Calculated properties

Hf3GaN (Cmcm), (110) surface, film thickness 12.7 Å by r2SCAN → N(E) within ~0.2 eV of EF 0.673 states/eV per atom
CaRh2GaSi (P4/nmm), (100) surface, film thickness 4.1 Å by HSE06 → calculated electronic band gap 0.00 eV
CaTi2O4 (Cmcm), strontium atom occupying a calcium lattice site (Sr_{Ca}), 1 in every 6 substituted by HSE06 → N(E) within ~0.4 eV of EF 0.042 states/eV per atom
SrMnTeO6 (P312), (11-20) surface, film thickness 5.1 Å by HSE12 → IP 8.16 eV
M'-type lutetium orthotantalate, hafnium atom occupying a lutetium lattice site (Hf_{Lu}), 1 in every 4 substituted by r2SCAN+rVV10 (remark: doubtful: differences from other cells or methods may come from unequal k-meshes, smearings or other settings) → largest single-site spin moment (m_max) 0.411 μ_B
ScCoPtGa (F-43m), (110) surface, film thickness 4.3 Å by PET-OMat-S (machine-learned potential) → specific surface energy 1.17 J/m²
Ca6PdAu5 (C2/m), barium atom occupying a calcium lattice site (Ba_{Ca}) (next to 6 Au and 2 Pd), 1 in every 18 substituted by optB88-vdW (remark: doubtful: it includes the strain energy of another functional's geometry) → energy of substitution 0.62 eV
ordered Cd0.5Zn0.5O (Pna21), (100) surface, film thickness 14.7 Å by PBEsol → calculated electronic band gap 0.33 eV
PdPtAg7 (P-6) by vdW-DF3-opt1 (remark: doubtful: it includes the strain energy of another functional's geometry) → heat of formation 0.02 eV atom⁻¹
CaCuPtO4 (Imma), neutral copper-site vacancy (V_{Cu}), simulation box of 28 atoms by PBEsol+SOC (remark: doubtful: the moment doesn't fit the electron count, so bands are partly filled on this k-mesh) → total magnetization of the cell 1.361 μ_B, largest single-site spin moment (m_max) 0.488 μ_B, maximum on-site orbital magnetic moment (absolute value) 0.044 μ_B
LaSnSe (P4/nmm), (100) surface, 16.7 Å film by HSE06 → calculated electronic band gap 0.00 eV
ScIrNiIn (F-43m), neutral nickel-on-scandium antisite defect (Ni_{Sc}), vs. pure elements, 32 atoms/cell by optB88-vdW (remark: doubtful: it includes the strain energy of another functional's geometry) → formation enthalpy 2.27 eV